Calculated properties

CsRbPb2STe2 (#8) by DFT (r2SCAN) -> mean electronic relative permittivity 6.098, long-wavelength refractive index (mean over directions) 2.469
Ba2In2O5 (Ima2), +2% biaxial strain in the (001) plane by DFT (r2SCAN) (remark: doubtful) -> mean electronic relative permittivity 4.192, long-wavelength refractive index (mean over directions) 2.047
In2S3 (#148) by DFT (r2SCAN) (remark: doubtful) -> mean electronic relative permittivity 7.317, long-wavelength refractive index (mean over directions) 2.705 [experimental value: In2S3 (β, I41/amd): electronic permittivity 6.5 (300 K, n-type); In2S3 (γ, P-3m1): refractive index 2.84 (300 K, Sb-doped)]
MgBeSi2As4 (#82) by DFT (PBEsol) (remark: doubtful) -> mean electronic relative permittivity 11.01, mean lattice thermal conductivity at 300 K 23.12 W/(m K), lattice thermal conductivity across the c axis at 300 K 23.59 W/(m K), lattice thermal conductivity along the c axis at 300 K 22.20 W/(m K), mean lattice thermal conductivity at 300 K with a single isotope of each element 23.28 W/(m K), long-wavelength refractive index (mean over directions) 3.318
ordered Hg0.25Zn0.75S (#160) by DFT (PBEsol) (remark: doubtful) -> mean electronic relative permittivity 7.133, long-wavelength refractive index (mean over directions) 2.671
Na2HgBr3Cl (#38) by DFT (r2SCAN) -> mean electronic relative permittivity 3.196, long-wavelength refractive index (mean over directions) 1.788
BaSrZnP2 (#36) by DFT (PBEsol) (remark: doubtful) -> mean electronic relative permittivity 10.41, long-wavelength refractive index (mean over directions) 3.227
BSb (#136) by HLE16 (remark: doubtful) -> mean electronic relative permittivity 10.05, long-wavelength refractive index (mean over directions) 3.170
H2AlI5 (#1) by SG4 -> mean electronic relative permittivity 3.315, long-wavelength refractive index (mean over directions) 1.821
RbCuSe (#139) by DFT (PBEsol) (remark: doubtful) -> mean electronic relative permittivity 3.691, long-wavelength refractive index (mean over directions) 1.921
ZnBe4S2Se3 (#44) by r²SCAN+D4 -> mean electronic relative permittivity 5.496, long-wavelength refractive index (mean over directions) 2.344
Cs2KAlCl6 (#225) by PBEsol+D3(BJ) -> mean electronic relative permittivity 2.745, long-wavelength refractive index (mean over directions) 1.657, birefringence (extraordinary less ordinary index) 0.000
SrTiIrGa (#216) by DFT (PBEsol) (remark: doubtful) -> mean electronic relative permittivity 34.53, long-wavelength refractive index (mean over directions) 5.876
Ca2Sn3O8 (#12) by DFT (PBEsol) -> mean electronic relative permittivity 3.758, long-wavelength refractive index (mean over directions) 1.938
Li2MgZnSb2 (P-4m2) by SOGGA (remark: doubtful) -> mean electronic relative permittivity 12.44, long-wavelength refractive index (mean over directions) 3.527
Sr2ZnO2ClBr (#107) by PBEsol+U -> mean electronic relative permittivity 3.895, long-wavelength refractive index (mean over directions) 1.974, birefringence (extraordinary less ordinary index) 0.004
Cd2MgZn3Se6 (P1), on the lattice of Cd2MgZn3S6 by DFT (PBEsol) -> mean electronic relative permittivity 6.869, long-wavelength refractive index (mean over directions) 2.621
HfGe5N8 (#82) by DFT (r2SCAN) -> mean electronic relative permittivity 5.672, long-wavelength refractive index (mean over directions) 2.382
ordered ZnS0.75Se0.25 (#8) by r²SCAN+D3(BJ) -> mean electronic relative permittivity 5.606, long-wavelength refractive index (mean over directions) 2.368
Ba3NP (#194) by DFT (PBEsol) (remark: doubtful) -> mean electronic relative permittivity 10.69, long-wavelength refractive index (mean over directions) 3.270
Li3SbS4 (#215), +1% biaxial strain in the (001) plane, other dimensions held by DFT (PBEsol) (remark: doubtful) -> mean electronic relative permittivity 4.645, long-wavelength refractive index (mean over directions) 2.155
Ag2InGaGeO6 (#5) by DFT (PBEsol) (remark: doubtful) -> mean electronic relative permittivity 4.557, long-wavelength refractive index (mean over directions) 2.135
HgCd2S2Se (#119) by EV93 (remark: doubtful) -> mean electronic relative permittivity 6.732, long-wavelength refractive index (mean over directions) 2.595
Cs2CaI4 (#139), +0.8% biaxial strain in the (001) plane by DFT (PBEsol) -> mean electronic relative permittivity 3.221, long-wavelength refractive index (mean over directions) 1.795, birefringence (extraordinary less ordinary index) -0.008
CdZnSSe (#115) by DFT (PBEsol) (remark: doubtful) -> mean electronic relative permittivity 7.037, long-wavelength refractive index (mean over directions) 2.653
CsTl2NbTe4 (#121) by DFT (PBEsol) -> mean electronic relative permittivity 8.555, long-wavelength refractive index (mean over directions) 2.925
Rb3CdH5 (I4/mcm), +2.4% biaxial strain in the (001) plane by r²SCAN+D4 -> mean electronic relative permittivity 2.864, long-wavelength refractive index (mean over directions) 1.692, birefringence (extraordinary less ordinary index) 0.020
In3BiTa4O16 (P1) by DFT (r2SCAN) -> mean electronic relative permittivity 4.975, long-wavelength refractive index (mean over directions) 2.230
Ba2H3Br (#164) by r²SCAN+D3(BJ) -> mean electronic relative permittivity 3.977, long-wavelength refractive index (mean over directions) 1.994, birefringence (extraordinary less ordinary index) -0.094
LiTaO3 (P-1) by DFT (PBEsol) -> mean electronic relative permittivity 3.855, long-wavelength refractive index (mean over directions) 1.964 [experimental value: LiTaO3 (R3c): electronic permittivity 4.75 (single crystal, at 500 nm, along c, square of index near 500 nm, not long-wavelength limit), refractive index 2.18]
K2InBiI6 (#148) by DFT (PBEsol) (remark: doubtful) -> mean electronic relative permittivity 6.683, long-wavelength refractive index (mean over directions) 2.585
CsRbKNaS2 (Pmm2) by DFT (r2SCAN) -> mean electronic relative permittivity 3.365, long-wavelength refractive index (mean over directions) 1.834